Calculated properties

[HSE06+D3(BJ)] TaW3S3Se5 (P1), Bi substituting for W (next to 1 S and 5 Se), 1 in 6: density of states within about 0.4 eV of the Fermi level = 0.325 states/eV per atom
[HSE06+D3(BJ)] 1T-hafnium ditelluride, Sn_Hf center, 1 out of 9: density of states within about 0.4 eV of the Fermi level = 0.192 states/eV per atom
[WC] Ca₄RhAu₃ (R-3m), V_Au⁰ center (8-fold site), cell size N_atoms = 32: density of states within about 0.4 eV of the Fermi level = 0.476 states/eV per atom
[DFT-HSE06] Sc₂WRh₉ (P4/mmm), Nb_W center, 1 out of 4: density of states within about 0.4 eV of the Fermi level = 0.572 states/eV per atom
[vdW-DF3-opt2] CaNi₄Al₈ (C2/m), Hᵢ⁰ center, cell size N_atoms = 26: density of states within about 0.4 eV of the Fermi level = 0.317 states/eV per atom
[DFT-PBEsol] Sn₃Ge₄Si₅ (Pm), V_Si⁰ center (site 4 of 5), cell size N_atoms = 24: density of states within about 0.4 eV of the Fermi level = 0.213 states/eV per atom
[DFT-HSE06] TaNbRu4Co2 (P4/mmm), neutral Ta vacancy, 32-atom cell: density of states within about 0.4 eV of the Fermi level = 0.834 states/eV per atom
[HISS] NbIr7 (Fm-3m), neutral C interstitial, 32-atom cell: density of states within about 0.4 eV of the Fermi level = 0.499 states/eV per atom